First-principles data

substitutional Mo on the Al site at the Σ3 (111)[1-10] symmetric tilt grain boundary of CsCl-type RhAl, one solute atom per 0.61 nm² by RPBE (remark: not checked against measurements) → E_seg at the most stable segregation site, relative to a substitutional site in bulk RhAl (negative if bound) -0.28 eV